Computed values

## bilayer of GaSe-type GaInS2 (S-Ga-In-S from the bottom) on SnSe2 in AbC CaaC stacking, sites lettered from the bottom, anions in capitals, strained to a common lattice
DFT-LDA results
remark: not checked against measurements
energy relative to AbC AbbA stacking: 74.67 meV per unit cell
interlayer spacing d (between the facing atomic planes): 3.697 Å
Δφ (electrostatic potential in vacuum, above minus below): -266.4 mV